Simulation summary

| Formula | Symmetry | System | Functional | Remark | Result |
|---|---|---|---|---|---|
| CrPd₆Sc | P4/mmm, no. 123 | - | r2SCAN + SOC | - | MAE density 0.11 MJ/m³; magnetocrystalline energy 0.087 meV per magnetic atom |
| Cl₈OsZn₂ | P1̄, no. 2 | - | hybrid DFT (HSE06) | - | calculated min. direct gap 1.72 eV |
| Mn₀.₇₅Mg₀.₂₅Se | F4̄3m, no. 216 | random solid solution | r2SCAN+rVV10 | - | energy of mixing 6.3 meV/atom; mixing enthalpy interaction parameter 0.067 eV per shared site; spin magnetisation per atom 0.00 Bohr magnetons per atom; V/V_Vegard − 1 0.3 % |
| scheelite lanthanum niobate | - | W_Nb | r2SCAN with HSE06 band edges | - | full width at half maximum of the emission band at 300 K for hole capture at charge 0 0.72 eV |
| Pd3Pt2 | I4/mmm | - | r2SCAN + SOC | - | orbital contribution to the Pt magnetic moment with spins oriented along the c axis 0.087 μB; Pt orbital moment for magnetization along the a axis 0.135 μB |
| AlIn₇P₈ | F4̄3m, no. 216 | Inᵢ | r2SCAN+rVV10 with HSE06 band edges | further charges may be stable | unpaired electron count at charge +3 0.00; unpaired electron count at charge +2 1; unpaired electron count at charge +1 0.00 |
| zircon-type scandium vanadate | - | Scᵢ | r2SCAN with HSE06 band edges | further charges may be stable | (+/2+) thermodynamic transition level below the conduction band edge 0.91 eV |
| Au₂Ca₂Ga₃ | C2/m, no. 12 | - | DFT (r2SCAN) | - | Au quadrupolar coupling magnitude 122 MHz; highest nuclear quadrupole resonance frequency of gold 63.7 MHz |
| Ca₂O₅RhSr | Immm, no. 71 | - | hybrid DFT (HSE06) | - | largest unsigned sphere-projected magnetic moment among rhodium sites 0.49 μB; largest unsigned sphere-projected magnetic moment among oxygen sites 0.28 μB |
| LaOCl(001)/NiAl(110) interface | - | - | r2SCAN+rVV10 | - | equilibrium interface separation deq 3.31 Å |
| clinometaborite (metaboric acid) | - | hole-type charge carriers | r2SCAN + SOC | The holes are so heavy that they may hop rather than move in bands, which the calculation assumes | peak relaxation-time-normalized power factor at 300 K 6.8 ×10¹⁰ W/(m K² s); peak relaxation-time-normalized power factor at 600 K 7.0 ×10¹⁰ W/(m K² s); peak relaxation-time-normalized power factor at 900 K 7.1 ×10¹⁰ W/(m K² s) |
| Sc3Zr2 | R-3m | - | DFT (r2SCAN) | - | electric field gradient Vzz at Zr 3.12 ×10²¹ V/m²; Zr quadrupolar coupling magnitude 13.3 MHz; highest nuclear quadrupole resonance frequency of zirconium 3.98 MHz |
| BaCuSe₂ | P4/nmm, no. 129 | - | r2SCAN+rVV10 | - | lowest plasmon energy 12.36 eV; hyperbolic bandwidth 0.26 eV |
| 3R-molybdenum diselenide | - | Se_Mo | hybrid DFT (HSE06) | - | (0/+) thermodynamic transition level above the valence band edge 0.04 eV; (0/+) thermodynamic transition level below the conduction band edge 1.36 eV; (-/0) thermodynamic transition level above the valence band edge 0.59 eV; (-/0) thermodynamic transition level below the conduction band edge 0.82 eV; (2-/-) thermodynamic transition level above the valence band edge 1.26 eV; (2-/-) thermodynamic transition level below the conduction band edge 0.15 eV |
| Bi₂MnO₆Sn | R3, no. 146 | - | r2SCAN+U | - | per-axis rms displacement of Bi atoms from equilibrium at 0 K 0.033 Å; per-axis rms displacement of Mn atoms from equilibrium at 0 K 0.044 Å; per-axis rms displacement of Sn atoms from equilibrium at 0 K 0.032 Å; per-axis rms displacement of O atoms from equilibrium at 0 K 0.059 Å |
| post-perovskite CaO₃Rh | - | - | DFT (PBEsol) | - | minority-spin electron-phonon coupling constant λ 0.67; minority-spin transport electron-phonon coupling constant 0.67 |
| Fd-3m C(100) on F-43m ZnSe(100) | - | - | r2SCAN+rVV10 with HSE06 band edges | - | valence band offset (C relative to ZnSe) -0.09 eV; conduction band offset (C relative to ZnSe) 2.87 eV |
| Co₃IrLa₂P₄ | P4̄m2, no. 115 | - | DFT (r2SCAN) | - | electric field gradient Vzz at Ir -3.73 ×10²¹ V/m²; (Vxx − Vyy)/Vzz at the Ir site 0.00 |
| Ag2CuAsO4 | P1 | Mg on Cu's site, in the growth that favours it most | r2SCAN with HSE06 band edges | further charges may be stable | formation energy (charge +1, Fermi level at VBM) 0.07 eV |
| Ga₃OsTb | Pm3̄m, no. 221 | - | DFT (r2SCAN) | - | electric field gradient Vzz at Os 2.56 ×10²¹ V/m²; (Vxx − Vyy)/Vzz at the Os site 0.00; Os quadrupolar coupling magnitude 53.3 MHz; highest nuclear quadrupole resonance frequency of osmium 26.6 MHz |
| CuGa₄IrY₂ | Amm2, no. 38 | Ir-193 Moessbauer spectrometry | DFT (r2SCAN) | - | quadrupole splitting (QS) at the Ir site 1.96 mm/s; electric field gradient Vzz at Ir 12.5 ×10²¹ V/m²; (Vxx − Vyy)/Vzz at the Ir site 0.32 |
| Fe₆₅B₂₂P₁₃ metallic glass | - | - | DFT (r2SCAN) | a learned potential made the glass | Young's modulus of elasticity 159.749 GPa |
| Sb₂Se₃ (antimony selenide) | C2/m, no. 12 | Se_Sb, site 4i at 0.11 0 0.45 | hybrid DFT (HSE06) | - | (-/+) thermodynamic transition level above the valence band edge 0.28 eV; (-/+) thermodynamic transition level below the conduction band edge 0.55 eV |
| Er₃NdS₆ | P2₁/m, no. 11 | Ndᵢ, in the growth that favours it most | r2SCAN with HSE06 band edges | further charges may be stable | ΔHf (EF = E_VBM + Eg/2) 0.45 eV |